Simulation summary

1. Nb₃NiSi₃ (#12): r2SCAN interband part of Im ε(ω) at a photon energy of 0.5 eV 67, interband part of Im ε(ω) at a photon energy of 0.75 eV 50, interband part of Im ε(ω) at a photon energy of 1 eV 37, interband part of Im ε(ω) at a photon energy of 1.25 eV 31, interband part of Im ε(ω) at a photon energy of 1.5 eV 25, interband part of Im ε(ω) at a photon energy of 2 eV 20
2. NaLiCeBr₆ (#163): r²SCAN+rVV10 heat of formation -1.76 eV/atom
3. Ba3Nb2O7 (Cmmm): r²SCAN+rVV10 interband part of Im ε(ω) at a photon energy of 3 eV 0.42, interband part of Im ε(ω) at a photon energy of 5 eV 2.4
4. BaCaGaGeN (#11): r2SCAN average Bader charge of Ba 1.30 e, average Bader charge of Ca 1.45 e, average Bader charge of Ga 0.33 e, average Bader charge of Ge -1.31 e, average Bader charge of N -1.77 e
5. SrBi₂IrO₆ (#14): r2SCAN Néel temperature 17 K, T_MFA 24 K, Weiss temperature θW 7.0 K, magnon bandwidth 20 meV, spin-wave velocity along the fastest direction 5.2 km s⁻¹, lowest spin-wave speed c_min 2.6 km s⁻¹
6. SrEuCl4 (P4/mmm): r²SCAN+rVV10 magnetisation μ0M 0.49 T
7. Y₂TiIr₄Ge₃ (#115): r2SCAN interband part of Im ε(ω) at a photon energy of 3 eV 16, interband part of Im ε(ω) at a photon energy of 5 eV 9.8
8. TbCuSi (#194): r2SCAN stiffness matrix element C11 218 GPa, stiffness matrix element C12 55.4 GPa, stiffness matrix element C13 72.9 GPa, stiffness matrix element C33 114 GPa, stiffness matrix element C44 62.9 GPa
9. La₃PtIn₁₁ (#123): r2SCAN mean La Bader volume 23.5 Å³, mean Pt Bader volume 25.5 Å³, mean In Bader volume 26.6 Å³
10. SrZrWO6 (P-31c): r2SCAN in-plane (ab) hole effective mass 3.5 m_e, effective hole mass along the crystallographic c axis 3.2 m_e
11. Ca2Rh3IrP4 (P-4m2): r2SCAN DOS at the Fermi level 0.33 per eV per atom
12. BaZn(SO₄)₂ (#147): r2SCAN bulk elastic modulus 46 GPa